{"compound": "low-density a-InGaZnO4 (ρ = 5.24 g/cm³)", "system": "Ga atom (bonded to 4 O at 1.80 to 1.91 Å), quenched sample no. 6, free of defects", "method": "LAK on r2SCAN geometries", "remark": "such values missed their lab check; a learned potential made the glass", "nuclear quadrupole coupling constant C_Q of ⁷¹Ga [MHz]": -19.2}